Simulation summary

formula	system	theory	remark	core-level Hf 4f7/2 binding-energy shift (relative to the substrate's own line) [eV]
hydroxylated m-HfO2(001) at a bridging OH coverage of 7.6 nm⁻²	surface Hf atom (bonded to 6 O, and to N of the adsorbate; 1.1 Å below the adsorbate-free surface's top heavy atom) beside intact adsorbed aniline, coverage 0.95 per nm²	HSE06 ΔSCF on r²SCAN+rVV10 geometries	its lab check passed, but had no case like this; less sure for a transition metal in a compound	-0.13